Simulation summary

Task: estimate the HSE result for a calcium-for-lanthanum substitution (Ca_La) in rhombohedral AlLaO3 (lowest-energy configuration for each charge state) (remark: rough, as the host's stress is far from linear; the supercell may bias an open shell's anisotropy; it may have changed its form; not checked against measurements).
Answer: Fermi level above EV at which the stable charge state changes between +1 and 0, for the lowest-energy defect orientation at +1% strain under uniaxial stress along [100] 0.116 eV